Computed values

When interstitial C in Bi3SbTe6 (space group R-3m) (an ordered alloy) is calculated with hybrid DFT (HSE06), the distance from the C atom to its nearest neighbour, Sb (charge +4) is 2.19 Å, the distance from the C atom to its nearest neighbour, Te (charge +1) is 2.07 Å and the distance from the C atom to its nearest neighbour, Te (charge -2) is 2.10 Å.